Calculated properties

Within r2SCAN+rVV10, a gain peak (mostly the O-H stretch of hydrogen-bonded OH bonded to Si; the higher in wavenumber of 2 such) in the infrared difference spectrum (after less before, reacting groups only, field normal to the surface, 20 cm-1 line width) of the step O-H* + SiMe3(NEt2) → O-SiMe2(NEt2)* + CH4 on SiO2 (amorphous, surface OH: 4.1 nm⁻²) (cell covering 1.5 square nanometres) (remark: not checked against measurements; one small patch, and a learned potential made the glass; the product may have lower forms) is found to have a height-matched single-line IR intensity gained per simulation cell of 13 km/mol.